## MoO2Cl2 adsorbed on AlN(10-10), with one OH on each top Al and one H on each top N, coverage 1.08 per nm², intact
r²SCAN+rVV10 results
remark: not checked against measurements; the surface is metastable, as it has a lower form
adsorption energy (negative if bound): -1.59 eV

## the aqueous cleavage of the Hf-O bond of Hf(OH)3-OHf(OH)3 (a cluster model of HfO2) by OH⁻, 6 further explicit waters, etchant at 1 mol/L, hydrolysis
ωB97M-V/SMD//B3LYP-D4 results
remark: this method missed its lab check; the metal has fewer neighbors than in many solids, so may react far more easily than its film; the metal may hold too few waters; ωB97M-V's barriers on metals are below measured ones; forms with a further bridge, which can be much lower, were left out
Gibbs free energy of activation ΔG‡ at 25 °C for the greatest climb from the reactants or any previously reached minimum: 50.9 kJ mol⁻¹
log10 of the pseudo-first-order Eyring rate constant per bond in s⁻¹ at 25 °C and 1 mol/L etchant: 3.9

## 2H-MoSe2, Sr incorporated on the Mo sublattice (Sr(Mo))
r²SCAN+rVV10 results
remark: the spin is unsure
unpaired electron count at charge 0: 0.0
unpaired electron count at charge -2: 2
Sr local moment for q = -2 (PAW sphere): 0.06 μ_B

## amorphous In-Ga-Zn-O (In:Ga:Zn = 4:2:3), O atom (neighbours In at 2.08 Å (which has 5 O), Zn at 2.17 Å (4 O), In at 2.17 Å (5 O), In at 2.23 Å (6 O); 2.51 Å from the defect) at an O vacancy (charge 0; the missing O was bonded to 1 In, 1 Ga and 2 Zn; nearest metals Ga at 1.5 Å, Zn at 1.7 Å, Zn at 2.1 Å, In at 2.4 Å and Zn at 3.4 Å)
r2SCAN results
remark: such values missed their lab check; a learned potential made the glass; the sign means little, as η is near 1
C_Q(¹⁷O): -2.15 MHz
asymmetry parameter η of the electric field gradient tensor: 1

## monoclinic HfO2 [P21/c], Lu on Hf's site next to S on O's site, in its lowest form at each charge
r2SCAN results
remark: not checked against measurements
(+3/+1) defect level above the top of the valence band: 0.93 eV
rate of change with pressure of E_T − E_V for the (+3/+1) level: 17 meV/GPa
pressure dependence of the (+3/+1) level depth below E_C, d(E_C − E_T)/dP: -11 meV/GPa

## β-Si3N4(0001) slab covered with 6.0 Cl/nm² and 6.0 NH/nm², etch step (*N)2(*NH)SiCl + HCl(g) + H2O(g) → (*N)2SiCl2···*NH2 + H2O(g) (HCl adding across the Si-N back bond (to *NH), with H2O as the proton's relay), 1.50 nm² surface cell
r²SCAN+rVV10 results
remark: not checked against measurements; the by-product is still bonded
ΔE (separated reactants → adsorbed products): 1.38 eV
E_des of the gaseous product: 0.38 eV

## reaction in which aqueous peracetic acid oxidizes the germanium–hydrogen bond of the Ge(GeH3)(SiH3)2-H cluster model for SiGe, single-step oxidation in 1 M etchant, 3 extra water molecules treated explicitly
ωB97M-V/SMD//B3LYP-D4 results
remark: this method missed its lab check
Gibbs free energy of the reactant complex relative to the separated reactants at 25 °C: 20.1 kJ mol⁻¹
G(product complex) − G(separated reactants) at 25 °C: -331.6 kJ mol⁻¹

## TiN [Fm-3m], cleavage along a (100) plane doped with Cu at Ti sites, 2.79 Cu/nm² (1 per 4 in-plane primitive cells), charge-neutral cell, cleavage between planes 2.12 Å apart, Ti and N outermost on both faces, Cu on the relaxed post-cleavage surface
r2SCAN results
partial charge on copper from Bader analysis: 0.73 e
shortest copper-nitrogen distance: 2.052 Å
Cu height above the topmost host atom: 0.18 Å

## clean Ir(111) single-crystal surface, ordered monolayer of C6H6O (R-OH → RO* + ½ H2, R = phenyl), areal density 5.24 nm⁻², 2-molecule supercell
rev-vdW-DF2 results
remark: not checked against measurements; a thicker slab probably binds a little more strongly
SAM formation energy per molecule vs the unfunctionalized surface and gas-phase precursor (negative if exothermic): -0.21 eV
reaction energy per unit area relative to the uncoated surface and gas-phase molecules (negative = favorable): -1.1 eV/nm²

## formation of Mo(HBr)NBr3* from Mo(NH)Br4* on the Mo/N-terminated (001) surface of β-Mo2N
harmonic transition-state theory on optB88-vdW//rev-vdW-DF2 results
remark: the same calculation in rev-vdW-DF2 missed its lab check on barriers; no saddle was found on the path
log10 of the forward rate coefficient in s⁻¹ at 200 °C: -1.9
log10 of the forward rate coefficient in s⁻¹ at 300 °C: 1.1
log10 of the forward rate coefficient in s⁻¹ at 400 °C: 3.2
log10 k_r (s⁻¹) for the reverse reaction at 300 °C: 10.6

## decomposition of CoH(PF3)4* to Co(PF3)4* + H* over Co/Si-terminated CoSi(100) in the presence of coadsorbed PF3 (2.6 nm⁻²), surface cell area 1.56 nm²
rev-vdW-DF2 results
remark: this method missed its lab check on clean surfaces' barriers; the clean surface's value is doubtful
transition-state destabilisation relative to the clean surface, both energies referenced to the gas (positive = less stable): 0.29 eV

## Hf0.5Zr0.5O2:Ti (Pca2₁, Ti on 12.5% of cation sites), (111) film with ε_xx = ε_yy = -2% in the film plane, one Hf14Zr14Ti4O64 SQS supercell, all polar units switched together via the tetragonal phase
r2SCAN results
remark: not checked against measurements; the tetragonal structure is distorted
transition-state energy for polarization switching, relative to the initial polar state: 34.7 meV per formula unit
relative energy of the reversed state (initial state = 0, dopants not redistributed): -0.9 meV per formula unit
P_sp (half the switching charge along c): 55.4 μC cm⁻²

## In-Zn-O in the amorphous phase (In:Zn at. ratio 5:1), In atom (bonded to 4 O; 3.63 Å from the defect) at an O vacancy (charge 0; the missing O was bonded to 3 In; nearest metals In at 1.8 Å, In at 1.9 Å, In at 2.2 Å, Zn at 3.4 Å and Zn at 3.5 Å)
LAK on r²SCAN geometries results
remark: such values missed their lab check, which had only other elements; a learned potential made the glass; it may ionize in a larger cell; includes a lasting rearrangement of the glass
quadrupole coupling constant C_Q of ¹¹⁵In: 265 MHz

## interstitial H in amorphous SnO2, mean over sites
DD-PBE0 + transition-state theory with r²SCAN prefactors results
remark: a learned potential made the glass; not checked against measurements; only 4 of 18 sites gave a value; in r2SCAN it would probably ionise first at some sites; a larger cell would probably lower r2SCAN's barrier at some sites
log10 hopping rate [s⁻¹], metal-bound H to OH, lowest-E_a hop, charge state -1, 100 °C: 4.0
log10 hopping rate [s⁻¹], metal-bound H to OH, lowest-E_a hop, charge state -1, 250 °C: 6.7
log10 hopping rate [s⁻¹], metal-bound H to OH, lowest-E_a hop, charge state -1, 400 °C: 8.2

## a-InGaZnO4 (low density, 5.24 g/cc), In atom (neighbours O at 2.08, 2.12 and 2.14 Å; nearest metal Zn at 3.08 Å; 2.92 Å from the defect) with the most spin in its sphere at an O vacancy holding one H (charge 0; as H on metal; the missing O was bonded to 2 Ga and 1 Zn; nearest metals Ga at 1.8 Å, Ga at 1.8 Å, In at 3.0 Å, Zn at 3.1 Å and Zn at 4.0 Å)
HSE06 on r²SCAN geometries results
remark: a learned potential made the glass; this form is never the stable one in HSE06
s-orbital spin population in the atom's PAW sphere: 0.257 electrons
p contribution to the atom's net spin in its projector augmented-wave (PAW) sphere: 0.104 electrons
l = 2 spin population in the atom's PAW augmentation sphere: -0.002 electrons

## N-covered Ru(10-10) at a coverage of 13.1 N atoms/nm², starting from the clean surface, 0.92 nm² surface cell
r²SCAN+rVV10 results
remark: a rebuilt layer, which a real surface needn't reach; r2SCAN+rVV10's magnetism here may be an artefact; this method missed its lab check on level shifts
work function (WF): 4.96 eV
Φ(modified) − Φ(unmodified): 0.10 eV